crystal & space group & theory & auxiliary-field quantum Monte Carlo correction to the cohesive energy [eV atom⁻¹] \\
\hline
CaCl2-type calcium bromide & - & AFQMC on cohesion (against r²SCAN+rVV10) & -0.11 \\
MgGe(BO3)2 & R-3 & AFQMC on cohesion (against r²SCAN) & -0.02 \\
NaCaN & F$\bar{4}$3m, no. 216 & AFQMC on cohesion (against r²SCAN) & -0.14 \\
CsZnN & Cmcm, no. 63 & AFQMC on cohesion (against r²SCAN) & -0.06 \\
Si$_{2}$(CN$_{2}$)N$_{2}$ & Aea2, no. 41 & AFQMC on cohesion (against r²SCAN) & 0.00 \\
zinc-blende gallium(III) nitride & - & AFQMC on cohesion (against r²SCAN) & 0.11 \\
TlAgF6 & P-1 & AFQMC on cohesion (against r²SCAN) & -0.14 \\
TlInBr2 & R-3m & AFQMC on cohesion (against r²SCAN) & 0.20 \\
LiBeP & P4/nmm & AFQMC on cohesion (against r²SCAN+rVV10) & -0.11 \\
CsNa$_{2}$Sb & Fm$\bar{3}$m, no. 225 & AFQMC on cohesion (against r²SCAN+rVV10) & -0.03 \\
CsAgC$_{2}$ & P4/mmm, no. 123 & AFQMC on cohesion (against r²SCAN) & -0.01 \\
SrZn2N2 & P-3m1 & AFQMC on cohesion (against r²SCAN) & -0.03 \\